Calculated properties

Ge$_2$STe (No. 8), (010) surface, film thickness 4.0 Å by rSCAN -> conduction band minimum below the vacuum level 4.05 eV
SeTe$_4$Zn$_5$ (No. 160), substitutional Ag impurity at the Zn site (Ag$_{Zn}$) (site 1 of 5), on 1 of 20 sublattice sites by MACE-MPA-0+D3(BJ) (machine-learned potential) -> ΔE$_{sub}$ 1.12 eV
As$_2$GaIn$_2$Sb (No. 156), neutral As on the Sb site (As$_{Sb}$), pure-element reservoirs, 24-atom supercell by PET-OMat-S (machine-learned potential) -> formation energy E$_f$ -0.42 eV
AgNiIn (I4mm) by RPBE -> mean density of states in a window of roughly ±0.2 eV centred on E$_F$ 0.537 states/eV per atom, Fermi-surface average of v$_F$ 6.241 10⁵ m/s